Calculated properties

antiferrodistortive STO, W(Ti) defect, charge +1, spin 1/2, about C1 symmetry, nucleus: Ti with 6 O at 1.88 to 2.03 Å, 3.95 Å from the atom with the most spin / PBEsol on HSE06 geometries (remark: hardly checked against measurements for such a metal; much of the isotropic part may be the PAW potential's error; some of the distortion may be the host's own; the orbital term is left out, and may be large) / ⁴⁷Ti Fermi contact term a_iso: 3.00 MHz